B6Mo2Ti3W (C2, No. 5) by r2SCAN → mean bond length between the Ti site and its 7 nearest neighbours 2.355 Å